Computed values

## ZrNi6Si6 (P6/mmm), +1.5% uniaxial strain along [0001]
r2SCAN results
average strain perpendicular to the loading direction: -0.394 %

## CuMgSe2 (R3m), -2% uniaxial strain along [0001]
PBEsol results
average strain perpendicular to the loading direction: 0.733 %

## AuCu2AsSe3S (Cm), +3% uniaxial strain along [001]
PBE results
average strain perpendicular to the loading direction: -1.164 %

## Mg2GeO4 (P-3m1), +0.8% uniaxial strain along [11-20]
r2SCAN results
average strain perpendicular to the loading direction: -0.203 %

## CdMgSSe (P3m1), +0.5% uniaxial strain along [1-100]
PBE results
average strain perpendicular to the loading direction: -0.170 %

## α-trisilicon tetranitride, -1.6% uniaxial strain along [11-20]
PBE results
average strain perpendicular to the loading direction: 0.390 %

## BaAlBO3F2 (P-62c), +0.75% uniaxial strain along [0001]
r2SCAN results
average strain perpendicular to the loading direction: -0.123 %

## Sr3Ru2O7 (I4/mmm), -2.25% uniaxial strain along [110]
PBE results
average strain perpendicular to the loading direction: 0.701 %